First-principles data

The (112̄0) surface of LiAlPI (R3m, No. 160) (slab thickness = 6.3 Å) was studied in r²SCAN (remark: doubtful: the cells may differ in a second way, such as a distortion that only some of them made, so their differences needn't come from the stated change), where its theoretical min. direct gap equals 1.737 eV.
Ga₂AsCl (Pmn2₁, No. 31) was studied in PBE+D4 (remark: doubtful: the cell's symmetry or starting geometry may have kept it from a lower structure), where its theoretical band gap equals 0.0 eV.
Within GGA-PBE, the (112̄0) surface of zinc silicon nitride (P3m1, No. 156) (slab thickness = 9.2 Å) is found to have an E_vac − E_CBM of 4.1 eV.
Within PBEsol+SOC, a 2D form of ordered Sn₀.₅Ge₀.₅HfO₃ (remark: doubtful: it includes the strain energy of another functional's geometry) is found to have a mixing energy relative to isostructural SnHfO₃ and GeHfO₃ sheets of -0.539 meV/atom.